Computed values

Compound & System & Method & Remark & Cu 2p3/2 BE (vs. E_F, one-point calibration to experiment) [eV] & Cu 2p3/2 CLS relative to the substrate component [eV] & Initial-state component of the Cu 2p3/2 binding energy shift with respect to the substrate line [eV] & Core-hole screening contribution to the Cu 2p3/2 BE shift relative to the substrate signal [eV] \\
\hline
Cu(111) (clean surface) & surface Cu atom (bonded to 9 Cu, and to Cl of the adsorbate; level with the adsorbate-free surface's top heavy atom; one of 6 alike) beside reacted SOCl2 (split into OS (on Cu) and 2 × Cl (on Cu)), surface coverage 1.14 nm⁻² & r2SCAN ΔSCF on r2SCAN+rVV10 geometries & other products may be lower & 932.63 & -0.18 & -0.37 & 0.19 \\